{"compound": "NiSeO3·H2O", "space_group": "#40", "method": "r2SCAN+U", "magnetic moment per atom [Bohr magnetons per atom]": 0.00}
{"compound": "SrPd2Cd2", "space_group": "#139", "method": "r2SCAN+rVV10", "rigidity modulus [GPa]": 19, "modulus of elasticity in tension [GPa]": 52}
{"compound": "MoClF2", "space_group": "#141", "method": "r2SCAN+U", "maximum magnetic moment on an individual atom [Bohr magnetons]": 1.72, "saturation magnetization [T]": 0.00, "ferromagnetic stabilization energy relative to the lowest competing magnetic order [meV per magnetic atom]": -33.4}
{"compound": "ordered AuI0.5Br0.5", "space_group": "#101", "method": "r2SCAN+rVV10", "cell volume per atom [Å^3/atom]": 29.5}